According to MACE-MPA-0 (machine-learned potential), orthorhombic CdMnS$_2$ (Pmm2) (remark: not the ground state; without LO-TO splitting) has a highest zone-center phonon of 285 cm⁻¹. When TiIr (phase not stated) is measured, the band gap is 0 eV (a metal, no gap). According to DFT-PBEsol, orthorhombic TiIr (Cmcm) has a calculated band gap of 0.00 eV. According to evGW@r2SCAN, trigonal ordered Sc$_{0.5}$Al$_{0.5}$N (P3m1) (uniaxial ε_[11$\bar{2}$0] = -2.25%, ε$_⊥$ = 0) has a calculated smallest direct gap of 5.112 eV. According to DFT (r2SCAN), tetragonal K$_2$BeGeTe$_4$ (I$\bar{4}$) (remark: without LO-TO splitting) has a highest zone-center phonon of 436 cm⁻¹. According to hybrid DFT (HSE06), Fr2TlIn3Cl6 (Amm2) (remark: doubtful: the cells may differ in a second way, such as a distortion that only some of them made, so their differences needn't come from the stated change) has a calculated band gap of 2.87 eV. According to r2SCAN+D3(BJ), Cu2SiCl6 (R3) has a calculated band gap of 1.98 eV. At the GFN1-xTB (tight binding) level, orthorhombic ordered Ga$_{0.4}$Al$_{0.6}$P$_{0.8}$As$_{0.2}$ (Imm2) (remark: without LO-TO splitting) shows a highest zone-center phonon of 411 cm⁻¹. At the DFT-PBEsol level, SrAl2Te4 (P4/nbm) (-1% biaxial strain in the (110) plane) shows an energy relative to the unstrained cell of 1.357 meV/atom and a mean in-plane stress, positive in tension of -0.692 GPa.